crystal, space group, functional, volume per atom [Å^3/atom]
CuFe, P4/mmm, DFT (r2SCAN), 11.8